With r2SCAN+rVV10, we obtain for hexagonal Ba3Pt2Bi2I in P6_3/mmc a net magnetization of 0.00 μB/atom.

Calculations on orthorhombic GaAl2AsS3 in Pmm2 with r2SCAN+rVV10 with independent particles and HSE06's gap, where absorption reaches 1 per μm (remark: by direct transitions alone, 0.50 eV above the indirect gap) yield an absorption onset (α = 1 μm⁻¹) of 3.25 eV.

As measured, InI (Cmcm) has an electronic permittivity of 7.7. Calculations on InI in Cmcm with r2SCAN yield a r2SCAN-calculated ε_inf of 8.20.

Calculations on tetragonal LuPd2Au in P4/mmm with PBEsol yield a net magnetization of 0.00 μB/atom.

Calculations on orthorhombic Pb2GeCl6 in P2_12_12_1 with r2SCAN+rVV10 yield a net magnetization of 0.00 μB/atom.

Calculations on orthorhombic RbB5C in Pmc2_1 with r2SCAN yield a ρ of 3.46 g/cm3, an E_compound − E_competing phases of 16 meV per atom and a cohesive energy of the solid of 5.72 eV/atom.

Calculations on orthorhombic KCu2S2 in Pnnm with r2SCAN yield a lowest plasma energy Ep over electric-field directions of 0.87 eV, a solar-weighted absorptance of a planar surface of 75 % and an intermediate-to-maximum principal plasma frequency ratio of 0.48.

Calculations on rhombohedral KYS2 in R-3m with r2SCAN yield a ΔHf of -2.19 eV/atom.